rev-vdW-DF2 gives an ordered monolayer of the phosphonic acid C6H7O3P (R-PO(OH)2 → RPO3H* + ½ H2, R = phenyl) on bare Ag(111) (4.63 molecules per nm², 2 per cell) (remark: not checked against measurements) an average reaction energy per adsorbate (uncoated surface and gas as reference, negative = favourable) of -1.47 eV, a reaction energy per unit area relative to the uncoated surface and gas-phase molecules (negative = favorable) of -6.8 eV/nm² and a work function of the surface without the monolayer of 4.78 eV.
r²SCAN on r²SCAN+rVV10 geometries gives a Cl atom (bonded to Mo) of intact adsorbed MoOCl4 on pristine cobalt (0001) substrate (surface coverage 1.19 nm⁻²) (remark: at best metastable, as a reacted form is lower; a charge-transfer final state, so the main line may lie higher) a q$_{Bader}$(Cl) with the core hole (hole charge included) of 0.02 e and an increase in the adsorbate's Bader electron population with the core hole (an overestimate of the charge transfer) of 0.93.
DFT-HSE06 predicts that a Pd-for-Si substitution in zincblende SiGe (an ordered alloy, charge +1, spin 1/2, about C3v symmetry, nucleus: Si with 4 Ge at 2.40 Å, 5.99 Å from the atom with the most spin, mean of 3 alike) (remark: sensitive to the k-mesh; the isotropic part lacks core polarization) has an A$_{iso}$(²⁹Si) of -7.59 MHz and a silicon-29 dipolar hyperfine coupling constant (A∥ − A$_{iso}$)/2 of -1.88 MHz.
r²SCAN on r²SCAN+rVV10 geometries gives a free-standing (101) slab of tetragonal (P42/nmc) ZrO$_{2}$ with 6 cation layers (bare slab with 1 Zn replacing Zr in the second cation layer and 1 oxygen vacancy per 45 Å² in-plane cell, indices in the 3.6 × 3.6 × 5.2 Å basis) (remark: not checked against measurements) an E$_{sol}$ (wurtzite ZnO consumed, monoclinic ZrO$_{2}$ released) of 0.566 eV per Zn and a doping-induced change in the vacuum level difference (dopant-side surface minus opposite surface) of -0.86 eV.
r²SCAN+rVV10//rev-vdW-DF2 gives the reaction HCOOH* → HCO* + OH* on Ru(10-15) precovered with 1.2 dmbd per nm² (1.69 nm² cell, dmbd: 2,3-dimethylbutadiene) (remark: the same calculation in rev-vdW-DF2 missed its lab check on clean surfaces' barriers; any barrier to entering the layer is left out) an E$_{TS}$ − E(gas-phase reactant) of -1.14 eV.
TASK gives an oxygen vacancy with H added, close to the interface between Al$_{2}$O$_{3}$ and 4H-SiC(0001) (0.8 Å into the amorphous Al$_{2}$O$_{3}$ from interface 1, the Si face (0001) of 4H-SiC against Al$_{2}$O$_{3}$) (remark: one site in one model; one charge is only metastable; the same calculation in HSE06 missed its lab check) a (+1/0) charge transition level above the VBM of 4H-SiC of 3.28 eV.
HSE06 on r²SCAN geometries predicts that an In atom (with a share of the trapped electrons; neighbours O at 2.13, 2.20, 2.22 and 2.29 Å; nearest metal In at 2.85 Å; 2.49 Å from the defect) at interstitial H (charge -1; as a hydroxyl; nearest metals Zn at 2.5 Å, In at 2.5 Å, Zn at 2.6 Å, In at 2.7 Å and Zn at 2.7 Å) in amorphous In-Zn oxide (In:Zn = 1:3) (remark: such values missed their lab check, which had only other elements; a learned potential made the glass; it may ionize in a larger cell; metals trap two of the electrons, and in HSE06 such forms are almost never as stable as charge +1; the sign means little, as η is near 1) has a ¹¹⁵In NQCC (C_Q) of -225 MHz and a quadrupole asymmetry parameter η of 0.87.
harmonic transition-state theory on rev-vdW-DF2 gives the reaction Rh(EtCp)(cod)* → Rh(cyclo[C(CHCH3)CHCHCHCH])(cod)* + H* on Rh(100) (cod: 1,5-cyclooctadiene) (remark: this method missed its lab check on barriers) a log10 γ at 300 °C, γ = reaction probability per gas-surface collision of 0.0.
ωB97M-V/SMD//B3LYP-D4 with no outer waters predicts that the aqueous conversion of [Sn(C2H7NO)(OH)(H2O)]⁺ (distorted seesaw, singlet, ligand bound by 1 alcohol OH and 1 amine N, protonated at coordinated alcohol O) to [Sn(C2H7NO)(OH)]⁺ (trigonal pyramidal, singlet, ligand bound by 1 alcohol OH and 1 amine N, protonated at coordinated alcohol O) (balanced by liquid water; ligand, in any protonation state: ethanolamine) (remark: not checked against measurements) has a change in standard Gibbs free energy at 25 °C of 1.5 kJ/mol.
DFT (LDA) gives wurtzite Al0.67Sc0.33N with Hf on 4.17% of the cation sites and C on 4.17% of the anion sites (stress-free, one quasi-random Al30Sc16Hf2C2N46 cell, uniform polarization reversal through the layered hexagonal structure) (remark: not checked against measurements) a ferroelectric switching energy barrier of 39.5 meV per formula unit, an energy of the switched state relative to the initial state, with the dopant sites unchanged of 7.7 meV per formula unit and a ferroelectric polarization P$_{s}$ along c, half of the total reversal 2P_s of 97.5 μC cm⁻².
RPBE predicts that a single Bi adatom at a B step (with a triangular microfacet) of Ti(0001) has a step-foot site energy referenced to the terrace of -0.410 eV.
LC-ωPBE-D3(BJ)/SMD//B3LYP-D4 predicts that the aqueous cleavage of the Si-H bond of Si(OH)-H on an edge of a ten-atom cage cut from silicon and capped with H, as on a (100) face (a cluster model of silicon) by F⁻ with NH4⁺ (associative route in 1 M pre-associated etchant with 3 extra explicit solvent waters) (remark: this method missed its lab check; the vibrations don't confirm a saddle) has a Gibbs free energy change at 25 °C from the separated reactants to transition state 1 (Si-F bond-forming step) of 42.5 kJ/mol.
r²SCAN+rVV10 predicts that the reaction CH3* + H* → CH4(g) (recombinative desorption) at an adatom and the nearest rest atom (N-CH3 and In-H) on otherwise H-terminated InN(0001)-(2×2) with N adatoms (A = 1.30 nm² per surface cell) (remark: a structure isn't fully relaxed) has a ΔE$_{ZPE}$ of the reaction, with the products at infinite separation of 0.00 eV.
PBEsol ΔSCF on r²SCAN+rVV10 geometries gives an N atom (bonded to 2 C and Ta, and to Si of the surface) of intact adsorbed Ta(NtBu)(NEt2)3 on bare NiSi (010) substrate (Pnma axes, b < a, c) (surface coverage 0.44 nm⁻²) (remark: its lab check passed, but had no case like this; the thin slab distorts; the surface is metastable, as it has a lower form) a N 1s core-level binding energy (CLBE, Fermi-level reference, aligned to one measured peak) of 399.39 eV.
r²SCAN+rVV10 gives tetragonal (P42/nmc) HfO2 with La on 12.5% of the cation sites and F on 6.25% of the anion sites (stress-free, one quasi-random Hf28La4O60F4 cell) (remark: the tetragonal cell is distorted, and is tetragonal only on average) a mass density ρ of 9.851 g/cm³ and an effective frequency of the polar phonons of 252 1/cm.
DFT-r2SCAN predicts that an O atom (bonded to 2 In and 1 Ga; 2.74 Å from the defect) at an O vacancy holding one H (charge -1; as H on metal; the missing O was bonded to 4 In; nearest metals In at 2.0 Å, In at 2.1 Å, In at 2.3 Å, In at 2.4 Å and In at 3.8 Å) in amorphous In-Ga oxide (In:Ga = 1:1) (remark: such values missed their lab check; a learned potential made the glass; it may ionize in a larger cell; metals trap two of the electrons, and in HSE06 such forms are almost never as stable as charge +1) has a ¹⁷O C_Q of 5.71 MHz and a quadrupole asymmetry parameter η of 0.15.
PBE0-D3(BJ)//ωB97X-D3(BJ) gives the gas-phase silylation MoHCp(CO)3 + Si2H6 → Mo(SiH3)Cp(CO)3 + SiH4 (remark: not checked against measurements) a ΔH$_{rxn}$ at 298 K of -39.5 kJ/mol.
r²SCAN+rVV10 gives Ni_3 supported on CH$_{3}$-passivated Si(111), every top-layer Si atom capped by a single CH$_{3}$ (lowest total energy among the structures sampled, no cluster-surface reaction) (remark: this method missed its lab check; an atom lies within the surface; may include a change of the surface itself; the lowest form lies wholly beneath the top layer; a much lower form may have been missed; the flat form isn't level) an energy cost of splitting off one atom as an isolated adatom of 0.41 eV.
HSE06+D3(BJ)//r²SCAN+rVV10 predicts that a supported Al_6 cluster on a single layer of MoSe$_{2}$ (lowest total energy among the structures sampled, no cluster-surface reaction) (remark: the same calculation in r2SCAN+rVV10 missed its lab check) has an energy gain per atom on clustering of isolated adatoms (positive if clustering is favorable) of 0.75 eV, a mean adsorption energy per atom relative to free atoms (positive = exothermic) of 2.41 eV and a binding energy relative to separate adsorbed clusters of 4 and 2 atoms (positive if bound) of 2.34 eV.
r²SCAN+rVV10 predicts that the •Si≡O3 defect near the interface of SiO$_{2}$ on Si-strained Si$_{0.75}$Ge$_{0.25}$(001) (3.6 Å into the amorphous SiO2 from interface 2, total charge 0, reaction: Si-H + NH3 → Si-NH2 + H2) (remark: one path at one site in one model; the products have a lower arrangement; not checked against measurements) has an activation energy of the reverse reaction of 1.69 eV.
DFT-r2SCAN predicts that the 14 O atoms (those within 4 Å of the defect) at an O vacancy (charge +2; the missing O was bonded to 1 Ga and 2 Zn; nearest metals Ga at 2.2 Å, Zn at 2.4 Å, Zn at 2.6 Å, Ga at 3.2 Å and Ga at 3.5 Å) in amorphous InGaZnO_x (In/Ga/Zn molar ratio 1/4/1) (remark: not checked against measurements; a learned potential made the glass; includes a lasting rearrangement of the glass; without the cell's charged background, about 0.2 eV higher per unit of positive charge) has an initial-state contribution to the mean oxygen 1s binding-energy shift from the same atoms in the absence of the defect of 0.25 eV.
DFT (LDA) predicts that tetragonal P42/nmc HfO$_{2}$ with Lu substituting 6.25% of the cation sites and charge-compensating vacancies on 1.56% of the O sites (in-plane cell vectors of the polar phase's (001) plane scaled by -2% biaxial strain, own orientation of lowest energy, one special quasi-random Hf$_{30}$Lu$_{2}$O$_{63}$ cell) (remark: the same calculation in r2SCAN+rVV10 missed its lab check) has an average clamped static dielectric constant of 35.3, a static permittivity normal to the film at fixed strain, with its fourfold axis in the film's plane of 43.9, a smallest principal component of the clamped static dielectric tensor of 20.6, an intermediate principal static dielectric constant (strain-clamped) of 38.4 and a highest principal static relative permittivity at constant strain of 46.9.
r²SCAN+rVV10//rev-vdW-DF2 predicts that the reaction Al(C2H5)2(Cp)* → Al(C2H5)2* + (Cp)* on Al-terminated RuAl(100) (remark: the same calculation in rev-vdW-DF2 missed its lab check; an adsorbate's ring lies on the surface, and has nearly left its metal) has an intrinsic activation energy of the surface step, from the adsorbed reactant of 0.35 eV.
ωB97X-D3(BJ) predicts that the gas-phase exchange Pt(CH$_{3}$)$_{2}$(cod) + GeH$_{4}$ = PtH(CH$_{3}$)(cod) + GeH$_{3}$CH$_{3}$ (cod: 1,5-cyclooctadiene) has an interatomic distance R(Pt-H) of the newly created bond in the first product of 1.59 angstrom, a Mayer bond order (MBO) of the newly formed Pt–H bond in the first product of 0.92, a Pt Hirshfeld charge (first product) of 0.27 e, an interatomic distance R(Ge-C) of the newly created bond in the second product of 1.95 angstrom, a MBO of the newly formed Ge–C bond in product 2 of 1.06 and a Hirshfeld partial charge q(Ge) in the second product of 0.28 e.
DFT-r2SCAN gives an In atom (neighbours O at 2.07, 2.07, 2.11, 2.16 and 2.23 Å; nearest metal In at 3.21 Å; 4.39 Å from the defect) at an O vacancy with one H 2.4 Å away (charge 0; as H on metal; the missing O was bonded to 3 In and 1 Ga; the metals nearest to the vacant site are Ga at 1.6 Å, In at 2.3 Å, In at 2.5 Å, In at 3.6 Å and Ga at 3.8 Å) in amorphous InGaZnO_x (In/Ga/Zn molar ratio 3/1/1) (remark: a learned potential made the glass; it may ionize in a larger cell; this form is never the stable one in HSE06) a local s spin magnetization inside the PAW sphere of 0.005 electrons, an α minus β p-electron population in the atom's PAW sphere of 0.001 electrons and a l = 2 spin population in the atom's PAW augmentation sphere of 0.001 electrons.
transition-state theory with Eckart tunneling on PW6B95-D3(BJ)//ωB97X-D3(BJ) gives the gas-phase ligand exchange Ta((CH3)3CN)(N(CH3)2)3 + BCl3 → Ta((CH3)3CN)(N(CH3)2)2Cl + BCl2N(CH3)2 (remark: not checked against measurements; in ωB97M-V at 300 °C it's limited by collisions, so only an upper bound; overstated, as the saddle lies below the reactants) a log10 of the bimolecular rate constant in cm³/(molecule·s) at 100 °C (high-pressure limit) of -9.6, a log10 of the bimolecular rate constant in cm³/(molecule·s) at 200 °C (high-pressure limit) of -9.6, a log10 of the bimolecular rate constant in cm³/(molecule·s) at 300 °C (high-pressure limit) of -9.5 and a log10 of the bimolecular rate constant in cm³/(molecule·s) at 400 °C (high-pressure limit) of -9.5.
optB88-vdW//rev-vdW-DF2 gives SiHCl$_{3}$* → SiHCl$_{2}$* + Cl* on Co/Si-terminated CoSi(100) with 1.9 (EtCp) per nm² already adsorbed (in-plane cell area 1.56 nm²) (remark: the same calculation in rev-vdW-DF2 missed its lab check on clean surfaces' barriers; any barrier to entering the layer is left out; DFT didn't follow the whole path) an E$_{TS}$ − E(gas-phase reactant) of -0.49 eV.
HSE06 ΔSCF on r²SCAN+rVV10 geometries gives an O atom (in C4H10AlO3; bonded to O and C) of the adsorbed product of the step O-AlEt2* + O3 → O-AlEt(OOOEt)* (earlier: AlEt3 monomer binds at O-H and loses Et as C2H6) on SiO$_{2}$(101) (α-cristobalite, single SiOH: 4.9 nm⁻²) (surface coverage 0.61 nm⁻²) (remark: not checked against measurements; the product may have lower forms) a BE(O 1s) − BE(O 1s, O bonded to O in O$_{3}$ gas) of -2.91 eV.
HSE06 (partly with r²SCAN force constants) + T-matrix predicts that a Sn-for-In substitution in bixbyite diindium trioxide (In site with S$_{6}$ symmetry, charge state +1) (remark: not checked against measurements; the defect's scattering is probably a little low; a charged defect's resonance can depend on the cell's size) has a ν$_{res}$, lowest resonant scattering frequency of phonons, sharp or broad, from phase shifts of 3.7 THz.
DFT-r2SCAN predicts that interstitial hydrogen near the interface between amorphous Al$_{2}$O$_{3}$ and the underlying amorphous Si$_{3}$N$_{4}$ (site in a-Si$_{3}$N$_{4}$ at 2.4 Å from interface no. 2, bound to 1 N in the +1 state and to 1 Si in the -1 state, Fermi energy at the a-Si$_{3}$N$_{4}$ valence band edge, vs. H$_{2}$ molecules) (remark: one site in one model; not converged with the cell's size; not checked against measurements) has a formation energy of the defect with charge q = -1 of 1.11 eV.
r²SCAN+rVV10 predicts that Mg-Sn co-doped wurtzite GaN with 16.7% Mg and 16.7% Sn on the cation sites (zero external stress, single Ga$_{32}$Mg$_{8}$Sn$_{8}$N$_{48}$ SQS cell, concerted ferroelectric switching via layered hexagonal geometry) (remark: this method missed its lab check; real films switch at far lower fields) has an intrinsic coercive field for forward switching, from the steepest slope of the energy path of 32.2 MV/cm and a theoretical intrinsic coercivity from the steepest slope of the polarization-reversal path, backward of 32.1 MV/cm.
r²SCAN on HSE06 geometries predicts that N on C's site next to Sn on C's site in C (Fd-3m) (charge 0, spin 1/2, about Cs symmetry, nucleus: C with 4 C at 1.54 to 1.55 Å, 2.52 Å from the atom with the most spin, mean of 2 alike) has a net unpaired spin inside the atomic Voronoi polyhedron of 0.009 electrons.